Calculations on H2Se adsorbed on H-terminated Si(100)-(2×1) with one H per dimer atom (molecular adsorption, coverage 0.85 nm⁻²) with r²SCAN+rVV10 yield a shortest non-bonded adsorbate Se to surface H distance of 3.00 angstrom and a largest Δd(Se-H) on adsorption of 0.003 angstrom.